[transition-state theory on RPBE with r²SCAN+rVV10's prefactor] a single Ge adatom on bare TiN(100) (remark: the same calculation in r2SCAN+rVV10 missed its lab check on barriers; the program warned about an electronic state): surface-diffusion hop rate per path, lowest-barrier direction, 25 °C = 3.6 s⁻¹, surface-diffusion hop rate per path, lowest-barrier direction, 100 °C = 820 s⁻¹, surface-diffusion hop rate per path, lowest-barrier direction, 250 °C = 400000 s⁻¹, surface-diffusion hop rate per path, lowest-barrier direction, 400 °C = 1.3e+07 s⁻¹
[transition-state theory on r²SCAN+rVV10] amorphous Al2O3 film surface with an areal OH density of 7.2/nm², reaction O-H* + HfCl4 → O-HfCl3* + HCl at a full inhibitor layer of butylphosphonic acid (bound by BuPO3H2 + OH* → PC4H10O3* + H2O; 5.4 per nm²), in-plane cell area 1.11 nm², pressure of the gas 10 Pa (remark: not checked against measurements; from a constrained structure, not a true saddle; one patch of a glass that a learned potential made; the reference layer relaxed to a lower form; the slab has a lower form; with estimated vibrations): log10 of the attempt frequency for reaction from the adsorbed state in s⁻¹ at 250 °C = 12.5, decadic logarithm of the rate coefficient in s⁻¹ for reaction out of the adsorbed state at 250 °C = -49.9
[RPBE//rev-vdW-DF2] cyclo-CCCH2CH2CCHCH2CH adsorbed on Ru(0001) (remark: the same calculation in rev-vdW-DF2 missed its lab check): formation energy relative to CH4(g) and H2(g) = 9.96 eV
[PBE0-D3(BJ)//ωB97X-D3(BJ)] gas-phase dissociation RhCp(CO)(PF3) → RhCp(CO) + PF3 (remark: not checked against measurements; a ground state's spin is unsure): BDE(0 K) = 2.45 eV
[DD-RSH-CAM] 3C-SiC [#216], Ir-on-Si substitution: minimum Ir–C interatomic distance in charge state +1 = 1.96 angstrom, distance of the Ir atom from the lattice site, charge +1 = 0.01 angstrom, minimum Ir–C interatomic distance in charge state 0 = 2.00 angstrom, distance of the Ir atom from the lattice site, charge 0 = 0.01 angstrom, minimum Ir–C interatomic distance in charge state -1 = 2.01 angstrom, distance of the Ir atom from the lattice site, charge -1 = 0.01 angstrom
[scalar-relativistic ωB97M-V] an isolated pair of neutral Al and Pt atoms, lowest electronic state found, head-on collision, by centre-of-mass energy (remark: not checked against measurements; lacks spin-orbit coupling, which matters here): distance of closest approach at 1 eV = 1.671 angstrom, distance of closest approach at 3 eV = 1.610 angstrom, distance of closest approach at 10 eV = 1.471 angstrom, distance of closest approach at 30 eV = 1.279 angstrom, distance of closest approach at 100 eV = 1.033 angstrom
[HSE06 on r²SCAN geometries] hexagonal ZnO [#186], Te on O's site at the prismatic stacking fault on (11-20), displacement vector 1/2[1-101], charge state 0 (remark: not checked against measurements): ΔE_seg (site adjacent to the fault plane, nearest position, negative = segregation favored) = -0.642 eV
[B2GP-PLYP-D3(BJ)//ωB97X-D3(BJ)] WBr2 + Cl channel of gas-phase WClBr2 dissociation (remark: not checked against measurements): BDE(0 K) = 4.50 eV
[harmonic transition-state theory on rev-vdW-DF2] decomposition of adsorbed cyclic CH(SiH3)CHCHCHCH to adsorbed cyclopentadienyl and adsorbed SiH3 on the silicon-terminated (011) surface of RhSi in the MnP structure (axes ordered b < a < c) (remark: this method missed its lab check on barriers; it probably has a faster way to split; only an estimate, as no saddle converged): 300 °C reverse rate constant per site at unit coverages, log10(k/s⁻¹) = 5.7, log10 of the reactive sticking coefficient at 300 °C = 0.0
[PBEsol ΔSCF on r²SCAN+rVV10 geometries] adsorbate-free Ir (111) facet, surface Ir atom (bonded to H and 9 Ir, and to Si of the adsorbate; 0.2 Å above the adsorbate-free surface's top heavy atom; one of 5 alike) beside reacted trisilylamine (split into H3NSi3 (on Ir) and 6 × H (on Ir)), coverage 0.98 × 10¹⁴ cm⁻² (remark: its lab check passed, but had no case like this; other products may be lower): binding energy of the Ir 4f7/2 photoemission line (zero at the Fermi level, calibrated using one measured line) = 60.75 eV, Ir 4f7/2 binding energy shift relative to the substrate peak = -0.06 eV
[ωB97X-D3(BJ)] transition state of the gas-phase abstraction Cu(acac)2 + H → Cu(CH3C(O)CHC(CH2)O)(acac) + H2, triplet path; acac: acetylacetonate: bond-breaking C···H distance = 1.32 angstrom, Mayer bond order (MBO) of the C–H bond being broken = 0.51, hydrogen–hydrogen separation in the developing bond = 0.96 angstrom, Mayer BO (H-H, forming) = 0.49
[DFT (r2SCAN)] the Σ17 (410)[001] symmetric tilt grain boundary in bcc Mo: maximum interstitial hole radius (hole center to nearest nucleus) = 2.27 angstrom
[DFT (r2SCAN)] amorphous In-Ga-Zn-O (In:Ga:Zn = 5:1:3), O atom (bonded to 3 In and 1 Zn; 3.56 Å from the defect) at interstitial H (charge +1; as a hydroxyl; nearest metals In at 2.5 Å, In at 2.5 Å, In at 3.0 Å, In at 3.0 Å and In at 3.0 Å) (remark: such values missed their lab check; a learned potential made the glass): ¹⁷O C_Q = 2.67 MHz, asymmetry parameter of the nuclear quadrupole interaction = 0.14
[DFT (PBEsol)] Si(001)-2×1 with all other surface sites capped by H, band of the antisymmetric Si-H stretch of SiH3 bonded to Si (2 modes per cell) at the reacting site after the step Si2H6(g) → SiH3* + SiH3* (at the two atoms of one dimer (bare Si and bare Ge)), 2.4 nm² surface cell (remark: not checked against measurements; the product may have lower forms): infrared band strength per cell for out-of-plane polarisation = 2.9 km/mol
[DFT (r2SCAN)] wurtzite GaN with In on 8.33% of the cation sites, (0001) film at -3% biaxial strain, one quasi-random Ga44In4N48 cell (remark: not checked against measurements): unit-cell parameter a = 3.118 angstrom, c-axis lattice parameter = 5.309 angstrom
[DFT (r2SCAN)] amorphous In-Ga-Zn-O (In:Ga:Zn = 1:3:6), Zn atom (neighbours O at 1.91, 1.94 and 2.08 Å; nearest metal Zn at 3.00 Å; 1.86 Å from the defect) at an O vacancy (charge +1; the missing O was bonded to 1 In, 1 Ga and 2 Zn; nearest metals Zn at 1.8 Å, Zn at 1.9 Å, Ga at 2.3 Å, In at 2.5 Å and Zn at 2.8 Å) (remark: not checked against measurements; a learned potential made the glass; the isotropic part lacks core polarization; this form is never the stable one in HSE06): A_iso(⁶⁷Zn) = 243 MHz, zinc-67 principal hyperfine parameter A of smallest magnitude = 233 MHz, principal value of A(⁶⁷Zn) with the second-largest magnitude = 236 MHz, principal value of A(⁶⁷Zn) with the largest magnitude = 261 MHz
[PBE0-D3(BJ)] gas-phase reaction BiHMe2 → BiMe2 + H (remark: not checked against measurements): DH_298 (bond dissociation enthalpy) = 240.3 kJ mol⁻¹, reaction entropy ΔSr (298 K, 1 bar) = 111 J/(mol K)
[DD-PBE0 on HSE06 geometries] monoclinic ZrO2 [#14], Zr interstitial, charge +1, spin 1/2, about C1 symmetry, nucleus: Zr with 7 O at 2.13 to 2.29 Å and 1 Zr at 2.76 Å, 2.76 Å from the atom with the most spin: net unpaired spin inside the atomic Voronoi polyhedron = 0.286 electrons
[ωB97M-V//ωB97X-D3(BJ)] gaseous Y(SH)⁻, anion of: (sulfanyl)yttrium: ground-state spin multiplicity (2S + 1) = 2
[PBEsol ΔSCF on r²SCAN+rVV10 geometries] (101) surface of α-cristobalite SiO2 with a single-silanol density of 4.9 nm⁻², C atom (in C7H20HfN3; bonded to 3 H and C; one of 2 alike) of the adsorbed product of the step O-Hf(NEtMe)3* + MeNH2 → O-Hf(NHMe)(NEtMe)2* + HNEtMe (earlier: Hf(NEtMe)4 binds at O-H and loses NEtMe as HNEtMe), coverage 0.61 × 10¹⁴ cm⁻² (remark: not checked against measurements; the product may have lower forms): C 1s CLS (ref.: C bonded to 3 H and 1 C in gaseous Hf(NMeEt)4) = -0.37 eV
[r²SCAN+rVV10//rev-vdW-DF2] solid W(C4H6)3 (C4H6 has SMILES C=CC=C), molecular crystal, P63/m, Z = 2 per primitive cell, hypothetical packing taken from the Mo analogue, ordered model of a disordered structure (remark: the same calculation in rev-vdW-DF2 missed its lab check on differences between like compounds): sublimation energy excluding zero-point and thermal contributions = 99.8 kJ mol⁻¹, molar sublimation enthalpy Δ_subH_m(298 K) = 95.0 kJ mol⁻¹
[r²SCAN+rVV10//rev-vdW-DF2] bond-breaking step that turns adsorbed CH3NH2 into adsorbed CH3NH plus hydrogen adatom on Ni/Si-terminated NiSi(111) (remark: the same calculation in rev-vdW-DF2 missed its lab check): activation energy from the adsorbed reactant = 0.87 eV, energy of the activated complex relative to the reactant in the gas phase = -0.83 eV
[HSE06 ΔSCF on r²SCAN+rVV10 geometries] Ge(100)-p(2×2) (clean, buckled dimers), surface Ge atom (bonded to 3 Ge, and to Hf of the adsorbate; 0.3 Å below the adsorbate-free surface's top heavy atom) beside the adsorbed product of the step Hf(NMe2)4 → Hf(NMe2)3* + NMe2*, coverage 0.78 × 10¹⁴ cm⁻² (remark: its lab check passed, but had no case like this; a 3p hole stands in for the 3d one; the product may have lower forms): Ge 3d5/2 BE (vs. E_vac of the adsorbate-free surface, one-point calibration to experiment) = 33.51 eV, Ge 3d5/2 binding energy shift relative to the substrate peak = -0.31 eV
[PBEsol ΔSCF on r²SCAN+rVV10 geometries] hydroxylated monoclinic HfO2(-111), with 2.3 terminal OH and 2.3 bridging OH per nm², Cl atom (bonded to Ti, and to Hf of the surface; one of 2 alike) of intact adsorbed TiCl4, coverage 0.76 per nm² (remark: not checked against measurements; a bond of the surface opens): Cl 2p3/2 BE shift (reference: Cl attached to Ti in TiCl4 vapor) = -2.15 eV
[DFT (r2SCAN)] amorphous In-Ga-Zn-O (In:Ga:Zn = 2:2:1), Zn atom (bonded to 4 O; 3.57 Å from the defect) at interstitial H (charge -1; as a hydroxyl; nearest metals Zn at 2.5 Å, In at 2.7 Å, In at 2.8 Å, Ga at 2.9 Å and Zn at 2.9 Å) (remark: such values missed their lab check; a learned potential made the glass; it may ionize in a larger cell; metals trap two of the electrons, and in HSE06 such forms are almost never as stable as charge +1; includes a lasting rearrangement of the glass): ⁶⁷Zn quadrupolar coupling constant C_Q = -11.7 MHz, asymmetry parameter of the nuclear quadrupole interaction = 0.81
[HSE06-D3(BJ)//r²SCAN+rVV10] Si(001)-(2×1):Cl, reaction GeH4(g) + Cl* → H* + GeH3Cl(g) (exchange with a surface group; the two bonds swap partners) at a surface Ge atom next to Si, 2.36 nm² supercell (remark: not checked against measurements): activation barrier relative to the adsorbed state = 1.38 eV, transition-state energy relative to the separated reactants = 1.19 eV, activation energy of the reverse reaction starting from the adsorbed products = 1.21 eV, overall barrier height, largest energy difference between any state and a later, higher one, counting desorption = 1.38 eV
[rev-vdW-DF2] the reaction SiHCH3* → CH3* + SiH* on Si-terminated NiSi2(111) (remark: this method missed its lab check): activation energy from the adsorbed reactant = 1.30 eV
[PBEsol + Landauer transport] CsCl-type RuAl(110) / 4 atomic planes of bcc Mo(110) / CsCl-type RuAl(110) junction, bottom layer first, 2, 4 and 2 surface cells matched in that order, strain at most 3.5%, close-packed rows parallel (remark: the same calculation in r2SCAN missed its lab check on sharp joins of pure metals; an idealized interface): area-normalized resistance = 4.84 fΩ m², electron reflection coefficient R (mean) = 86.6 %, Landauer conductance per unit cross-sectional area = 0.1789 ×10¹⁵ S/m²
[r²SCAN-D4//ωB97X-D3(BJ)] gas-phase conversion of TiCl4 to Ti(SiCl3)Cl3 via silylation by SiHCl3 with release of HCl (remark: not checked against measurements): ΔH of reaction at 298 K = 167.5 kJ mol⁻¹
[PBE0-D3(BJ)] gaseous CrO2I2: R(Cr-O), central atom-ligand = 1.539 angstrom, R(Cr-I), central atom-ligand = 2.459 angstrom, intrinsic atomic orbital (IAO) charge of the central Cr atom = 1.14 e, net Bader charge on the Cr center = 1.76 e
[LAK on r²SCAN geometries] amorphous In-Ga-Zn-O (In:Ga:Zn = 1:1:4), Zn atom (bonded to 4 O; 3.60 Å from the defect) at an O vacancy (charge +2; the missing O was bonded to 2 Ga and 1 Zn; nearest metals Zn at 2.6 Å, Ga at 3.0 Å, Zn at 3.1 Å, Ga at 3.1 Å and In at 3.1 Å) (remark: such values missed their lab check; a learned potential made the glass; includes a lasting rearrangement of the glass): ⁶⁷Zn quadrupolar coupling constant C_Q = 13.8 MHz
[HSE06 on r²SCAN geometries] hexagonal CdSe [#186], Mn on Cd's site at the I2 stacking fault on (0001), in the q = 0 charge state (remark: not checked against measurements): ΔE_seg (site adjacent to the fault plane, nearest position, negative = segregation favored) = 0.006 eV, minimum segregation energy among sites near the fault, negative if attractive = 0.002 eV